Computed values

1. YHfN2 (space group R-3m), (11-20) surface, 6.5 Å film: MVS N(E) within ~0.2 eV of EF 0.552 states/eV per atom
2. CaPd12Sn3 (space group P4/mmm): HSE06 N(E) within ~0.4 eV of EF 0.290 states/eV per atom